silver lead pyrophosphate (Ag2PbP2O7) (No. 2), (-111)-oriented surface | DFT-r2SCAN | E_surf: 0.36 J/m²